PdFe$_{8}$ in I4/mmm | r²SCAN+rVV10 | volume: 12.1 Å³ per atom
ScAgO$_{2}$ in P6$_{3}$/mmc, biaxially strained by -1% in the (0001) plane | r²SCAN | volume: 13.6 Å³ per atom
Hf$_{6}$CNO in P312, -4.5% strain along the [1-100] axis, no transverse cell relaxation | MS-B86bl | density of states within about 0.2 eV of the Fermi level: 0.653 states/eV per atom
Mg$_{6}$InAl in Amm2 | HSE06 | lowest optical phonon at the zone centre (negative if imaginary): 72.64 cm⁻¹
In3GaN2As2 in Cm | SevenNet-0 (machine-learned potential) | volume: 20.8 Å³ per atom
Ti$_{2}$VMoN$_{2}$ in Imm2 | PET-OMAD-S (machine-learned potential) | lowest optical phonon at the zone centre (negative if imaginary): 150.9 cm⁻¹
BaAu$_{2}$PbTe$_{4}$ in I222, fixed BaAu$_{2}$GeTe$_{4}$ cell | PBEsol (remark: doubtful: it relaxed to a cell whose proportions differ from the given one's by over 8%) | density of states within about 0.2 eV of the Fermi level: 0.371 states/eV per atom
V$_{6}$PtNi in Pm-3 | HSE06 | lowest optical phonon at the zone centre (negative if imaginary): 104.8 cm⁻¹
WO$_{2}$ in R3m | SOGGA11-X | calculated smallest direct gap: 4.002 eV
YSI in R-3m | HSE06+D3(BJ) | calculated smallest direct gap: 3.715 eV
FeCd2Ag in P4/mmm, +2% biaxial strain in the (001) plane | LDA | net moment: 0.60 μB per atom
Zn3SSeTe in Imm2 | mBEEF | calculated band gap: 1.69 eV